First-principles data

| crystal | symmetry | theory | ΔH_f [eV/atom] | experimental value |
|---|---|---|---|---|
| HPC-Bi2O3 | - | r²SCAN+rVV10 | -1.31 | Bi2O3 (P21/c): formation enthalpy -573.9 kJ/mol |
| Li2NiTiO4 | Imma | PBE | -2.10 | - |
| ThY2S4 | P4/mmm | r2SCAN | -2.23 | - |
| BiPdSr | Pnma | r2SCAN | -0.83 | - |
| Tl2O | P4_2/nmc | r²SCAN+rVV10 | -0.58 | Tl2O (R-3m): formation enthalpy -43.18 kcal/mol (298 K) |
| Ta5B4C2 | Immm | PBE | -0.70 | - |
| KAlH4 | I41/a | r2SCAN | -0.27 | KAlH4 (Pnma): formation enthalpy -183.7 kJ/mol (single crystal, 298 K) |
| Y2CaH6 | I4/mmm | r2SCAN | -0.74 | - |
| ReF4 | Fdd2 | r2SCAN | -2.21 | - |
| Zr2NaAsTe2 | R-3m | r²SCAN+rVV10 | -1.24 | - |
| CdB6O10 | C2 | HSE06 | -2.31 | - |
| Cr4KS8 | P-6m2 | PBEsol | -0.85 | - |
| Sr2AsBr | R-3m | r²SCAN+rVV10 | -1.85 | - |
| V2MgO4 | P2_1/c | PBE+U | -2.54 | - |
| YTa4B4 | Immm | PBE | -0.56 | - |
| Yb4CeO5 | R-3m | r²SCAN+U | -3.23 | - |
| ThMnN2 | P4/mmm | r2SCAN | -1.43 | - |
| AlCdPS | Pmm2 | r²SCANh | -0.80 | - |
| VLiO2 | C2/m | r²SCAN+U | -2.48 | - |
| Li2NaPO4 | Cmc2_1 | r2SCAN | -2.48 | - |
| GaNi2Y6 | Immm | r2SCAN | -0.35 | - |
| FeOCl | I4_1md | r²SCAN+U | -1.25 | FeOCl (Pmmn): formation enthalpy -407.1 kJ/mol (298 K) |
| PtRb2As2 | Cmcm | r2SCAN | -0.62 | - |
| CsRbSn2I6 | Pm | HSEsol | -0.98 | - |
| BaI2 | I4_1/amd | PBE | -1.79 | BaI2 (PbCl2 type, Pnma): formation enthalpy -605 kJ/mol |
| BeOs3GdB | P6_3/mmc | r2SCAN | -0.19 | - |
| Bi9In2Cd7La2 | Cm | r2SCAN | -0.23 | - |
| Al2MgC3 | P-3m1 | HSE06 | 0.10 | - |
| Ir3Ta5C | P6_3/mcm | r2SCAN | -0.62 | - |
| HgPd2Te3 | P-3m1 | r²SCAN+rVV10 | -0.34 | - |
| NaCrO4 | Cmcm | r2SCAN | -1.55 | - |
| Re3Se4Cl | P-1 | PBE | -0.50 | - |